## InAl7N8 (space group Cm), interstitial O, an ordered alloy
HSE06 results
nearest-neighbour distance dNN of O (neighbour: N), charge +1: 1.38 Å
nearest-neighbour distance dNN of O (neighbour: N), charge 0: 1.48 Å
nearest-neighbour distance dNN of O (neighbour: Al), charge -2: 1.79 Å

## ordered Ga₀.₁₂₅Al₀.₈₇₅N (space group Cm), Oᵢ center, an ordered alloy
DD-RSH-CAM results
nearest-neighbour distance dNN of O (neighbour: N), charge +1: 1.35 Å
nearest-neighbour distance dNN of O (neighbour: N), charge 0: 1.44 Å
nearest-neighbour distance dNN of O (neighbour: Al), charge -2: 1.76 Å

## wurtzite GaN (space group P63mc), interstitial O
HSE06 results
nearest-neighbour distance dNN of O (neighbour: N), charge +1: 1.34 Å
nearest-neighbour distance dNN of O (neighbour: N), charge 0: 1.44 Å
nearest-neighbour distance dNN of O (neighbour: Ga), charge -2: 1.87 Å